r²SCAN+rVV10 gives the (12-30) surface of W3CsTe3 (P6_3/m, hexagonal) a surface energy of 0.32 J/m².

r²SCAN+U+rVV10 predicts that the (0 1 1) surface of TiVO5H (Pnma, orthorhombic) has a surface energy of 0.73 J/m².

r2SCAN meta-GGA predicts that the (2 1 1) surface of V6Sc4C9 (P2/m, monoclinic) has a surface energy of 1.27 J/m².

r2SCAN meta-GGA gives the (11-20) surface of WZrGe4 (P6_422, hexagonal) a surface energy of 1.36 J/m².

r²SCAN+rVV10 predicts that the (0001) surface of LiAlNb2Se4Cl3 (R3) has a surface energy of 0.07 J/m².

r²SCAN+rVV10 predicts that the (1 1 -1) surface of SnSrAs2 (C2/c, monoclinic) (remark: perhaps lowered by a distortion) has a surface energy of 0.67 J/m².

r2SCAN meta-GGA gives the (10-10) surface of GaSiCN (P3m1, trigonal) (remark: may be polar) a surface energy of 2.46 J/m².

r2SCAN meta-GGA predicts that the (1 0 3) surface of Pd2Zr (I4/mmm, tetragonal) has a surface energy of 1.83 J/m².

r2SCAN meta-GGA predicts that the (2 1 1) surface of cubic sodium tungsten bronze (WNaO3) has a surface energy of 1.45 J/m².

r²SCAN+rVV10 gives the (0 1 1) surface of LaI2Br (Cmcm, orthorhombic) a surface energy of 0.10 J/m².

r2SCAN meta-GGA gives the (0 1 0) surface of U3ThC4 (Cmmm, orthorhombic) a surface energy of 1.17 J/m².

r2SCAN meta-GGA gives the (10-12) surface of Ba3ZnTa2O9 (P-3m1) a surface energy of 0.98 J/m².

r2SCAN meta-GGA predicts that the (01-12) surface of Ta2Fe3Ge2 (R3m) (no spin) (remark: may be polar) has a surface energy of 2.79 J/m².

r2SCAN meta-GGA predicts that the (10-11) surface of GaZn3Co (R-3m, rhombohedral) (treated as non-magnetic) (remark: may be polar) has a surface energy of 1.45 J/m².

r2SCAN meta-GGA gives the (1 0 0) surface of orthorhombic perovskite ZrPbO3 (Pbam, orthorhombic) a surface energy of 1.05 J/m².

r²SCAN+rVV10 predicts that the (1 2 1) surface of SnHg2GeAs4 (I-4, tetragonal) has a surface energy of 0.60 J/m².